Computed values

orthorhombic CGePbSi [I212121, orthorhombic] by PBEsol -> cell volume per atom 18.9 Å^3/atom
rutile O2Sn(001), 8.0 Å film by PBE -> ionization potential 6.43 eV [expt.: O2Sn (P42/mnm): ionisation energy = 7.9 eV (valence band maximum relative to vacuum)]
luzonite-type Al0.25Ga0.75As by PBE -> theoretical band gap Eg 0.52 eV [expt.: Al0.25Ga0.75As (alloy, F-43m): band gap = 1.81 eV (film, 300 K, direct, reflectivity)]
orthorhombic CHfZr [Pmn21, orthorhombic], tantalum-for-hafnium substitution, 1 in 8 by r2SCAN+SOC (remark: doubtful: it includes the strain energy of another functional's geometry) -> ΔE_sub 0.17 eV